r2SCAN gives the neutral C vacancy (site 8 of 9) in Ge5Si2C9 (Pm) (32-atom simulation cell) an electronic DOS in a window of about ±0.4 eV centered on the Fermi energy of 0.181 states/eV per atom.

r2SCAN+rVV10 predicts that Co3Cu (P-6m2) has an electronic DOS in a window of about ±0.4 eV centered on the Fermi energy of 0.716 states/eV per atom, a spin polarization around the Fermi energy of -62.34 % and a maximum atom-resolved spin moment of 1.944 μB.

PBEsol gives the neutral N vacancy (4-fold site) in In5AlN2As4 (P3m1) (36-atom simulation cell) an electronic DOS in a window of about ±0.4 eV centered on the Fermi energy of 0.183 states/eV per atom.

optPBE-vdW gives Rh3Al2Pt22 (P1) (closely spaced impurity pair) an electronic DOS in a window of about ±0.4 eV centered on the Fermi energy of 1.198 states/eV per atom.

HSEsol predicts that V5IrGa2 (I4/mmm) has an electronic DOS in a window of about ±0.4 eV centered on the Fermi energy of 0.660 states/eV per atom.

SCAN predicts that a neutral Nb-on-Cr antisite in Nb2Cr3Al (R-3m) (24-atom cell) has an electronic DOS in a window of about ±0.4 eV centered on the Fermi energy of 0.598 states/eV per atom.

PBEsol gives S at the Se position (site 2 of 2) in La8GeSe7 (I4/mmm) (on 1 of 14 sublattice sites) an electronic DOS in a window of about ±0.4 eV centered on the Fermi energy of 0.534 states/eV per atom.

r2SCAN gives the neutral Sr vacancy in Sr2Au6Ge3 (P31m) (33-atom simulation cell) an electronic DOS in a window of about ±0.4 eV centered on the Fermi energy of 0.386 states/eV per atom.